Simulation summary

Within PBEsol, a neutral B interstitial in BaBAsO5 (space group P3121) (24-atom cell, from the pure elements) is found to have a formation energy of -0.08 eV.

Co7Ge6Ti4 (space group Im-3m) was studied in WC, where its density of states within about 0.4 eV of the Fermi level equals 0.758 states/eV per atom.

Within HSE06, a (010) film of AlIn2Ir2NiTi3 (thickness t ≈ 13 Å (ordered-cell indices), Pb substitution at the outermost In sites) is found to have a calculated band gap of 0.00 eV.

Within PBEsol, a neutral vacancy on the silicon sublattice in MgMnSi (space group P4/nmm) (24-site supercell, all Δμ = 0 relative to the elemental phases) is found to have a formation energy of 2.84 eV.